compound, space group, theory, result
triclinic BaZnCo2F8 (barium zinc cobalt fluoride), P-1, r2SCAN+U, distance between the nearest cobalt and fluorine atoms 1.94 Å; distance between the nearest zinc and fluorine atoms 2.00 Å; distance between the nearest barium and fluorine atoms 2.57 Å
monoclinic Li2CuPdO4 (lithium copper palladium oxide), P2/m, hybrid DFT (HSE06), maximum absolute site-projected moment within Cu spheres 0.72 μ_B; maximum absolute site-projected moment within O spheres 0.15 μ_B
leiteite (zinc metaarsenite), -, r2SCAN+rVV10, elastic tensor component C44 12.7 GPa; elastic tensor component C55 18.1 GPa; elastic tensor component C66 31.1 GPa; elastic tensor component C15 -3.9 GPa; elastic tensor component C25 1.1 GPa; elastic tensor component C35 -3.0 GPa
orthorhombic Zr2Cr3Ru intermetallic, Cmcm, DFT (r2SCAN), electronic density of states at the Fermi level N(EF) 0.63 per eV per atom